Simulation summary

Crystal; Symmetry; Method; Remark; Heat of formation [eV/atom]
WMo3Se8; P-6m2; r2SCAN+rVV10; -; -0.72
Mg2CdWTe6; No. 44; PBE; doubtful: it includes the strain energy of another functional's geometry; -0.08
PbZnGeSe4; No. 82; rev-vdW-DF2; doubtful: it includes the strain energy of another functional's geometry; -0.33
Hf5NiSb3; No. 193; PBE; -; -0.52